Computed values

Within HSEsol, Be2ZnCdSe4 [Pc, No. 7] is found to have a computed lowest direct band-gap energy E_dir of 3.204 eV.
ZrRu2Si [Fm-3m, No. 225] (-1% uniaxial strain along [001]) was studied in evGW0@r2SCAN, where its computed lowest direct band-gap energy E_dir equals 0.935 eV.
IrSF [P3m1, No. 156] (at 4 GPa) was studied in HSE06+D3, where its computed lowest direct band-gap energy E_dir equals 3.199 eV.
Tl2MgGeS4 [I-42m] was studied in AM05, where its computed lowest direct band-gap energy E_dir equals 0.725 eV.
Zn2SiO4 phase III (-1% biaxial strain in the (010) plane) was studied in HSE06, where its computed lowest direct band-gap energy E_dir equals 4.714 eV. In the lab, unstrained Zn2SiO4 (willemite, R-3) shows a band gap of 5.4 eV.
Within HSE06+D3(BJ), Ge2STeSe2 [Cm, No. 8] is found to have a computed lowest direct band-gap energy E_dir of 1.528 eV.
Within HSE06, Sc2AlN3 [Immm, No. 71] (at 10 GPa) is found to have a computed lowest direct band-gap energy E_dir of 2.799 eV.
Within GW (G₀W₀@HSE06), layered LiNbO2 (-2% uniaxial strain along [11-20]) is found to have a computed lowest direct band-gap energy E_dir of 2.588 eV.
GaAlN2 [P3m1, No. 156] was studied in LDA, where its computed lowest direct band-gap energy E_dir equals 3.006 eV.
Within HSE06, Na2MgZrSe4 [P2/m] (+1% biaxial strain in the (010) plane, other dimensions held) is found to have a computed lowest direct band-gap energy E_dir of 1.499 eV.
MgTiO3 [C2/m, No. 12] was studied in GW (G₀W₀@r2SCAN), where its computed lowest direct band-gap energy E_dir equals 6.565 eV. As measured, MgTiO3 (geikielite, R-3) has a band gap of 3.7 eV.
Within PBEsol, Sr4Sb2O [I4mm, No. 107] (on the lattice of Sr4Bi2O) is found to have a computed lowest direct band-gap energy E_dir of 1.058 eV.